DFT results

formula	space group	system	experiment	functional	remark	result
Ge (germanium)	-	(111) slab, 9.8 Å layer with hydrogen surface passivation	-	PBE+D3	-	calculated minimum direct band gap 0.358 eV
SrBi2O4	C2/m	sheet, 1 layer	-	PBE+D3(BJ)	-	CBM depth below vacuum 1.7 eV
HfZrO4 (HZO)	P-4m2, no. 115	neutral v_Hf defect, 24-atom supercell	-	GGA-PBEsol	-	M_tot per cell 4 Bohr magnetons; maximum atom-resolved spin moment 0.696 Bohr magnetons
TaNiSi2	Pmn21, no. 31	-	-	GGA-PBE	-	a-axis lattice constant 4.083 Å; b-axis length 5.347 Å; unit-cell parameter c 4.920 Å; mass density 9.145 g/cc; average nearest-neighbor distance 2.433 Å; shortest interatomic contact 2.383 Å
In4Se3S	P3m1, no. 156	Zn_In defect (site 3 of 4), 1/16 substitution	-	PBE+D3(BJ)	doubtful: the moment doesn't fit the electron count, so bands are partly filled on this k-mesh	M_tot per cell 0.555 Bohr magnetons; maximum atom-resolved spin moment 0.030 Bohr magnetons
Fe3Sn(0001)	P63/mmc, no. 194	film 8.5 angstroms in thickness	-	GGA-PBEsol	-	surface energy γ 1.7 J/m2
RuGe	Pm-3m	(110) surface, 17.0 Å film	-	PET-OMAD-S (machine-learned potential)	-	surface energy γ 1.3 J/m2
Sb4Se3S3	Pmn21, no. 31	nanosheet, 2-layer slab	-	HSE06@PBE	-	CBM depth below vacuum 4.1 eV
Pb2SSe	R-3m, no. 166	neutral v_Pb defect, 28-atom cell, μi = μi(pure element)	-	PET-OMat-S (machine-learned potential)	-	defect formation enthalpy ΔHf 1.9 eV
L12 AuAg3	Pm-3m, no. 221	-	-	PET-MAD-S 1.6 (machine-learned potential)	-	V/N 18 Å³ per atom
Sc2InN3	P-3m1, no. 164	Ge_In defect, +3% biaxial strain in the (0001) plane (cubic {111}), 1 in 4 substituted	-	r²SCAN	doubtful: the cell isn't fully relaxed	M_tot per cell 0.616 Bohr magnetons; maximum atom-resolved spin moment 0.117 Bohr magnetons
GaTe (gallium(II) telluride)	-	neutral Ga_Te defect in a sheet, 36-atom supercell	-	HSEsol	doubtful: the k-mesh, or the interpolation on it, may be too coarse	calculated largest gap near EF 0.960 eV
MgO (magnesia)	-	thin film exposing the (110) face, film thickness ~10 Å	-	WC	-	calculated minimum direct band gap 2.110 eV
PtAu	P-6m2, no. 187	-	-	GGA-PBEsol	-	V/N 16 Å³ per atom
zinc blende tin carbide	F-43m, no. 216	-	-	GGA-PBEsol	-	calculated largest gap near EF 0.796 eV; calculated HOMO-LUMO gap 0.796 eV
willemite-II Si3N4	I-43d	-	Si3N4 (amorphous): band gap = 5.0 eV (approximate value)	HSE06@PBE	-	calculated largest gap near EF 5.585 eV; calculated HOMO-LUMO gap 5.585 eV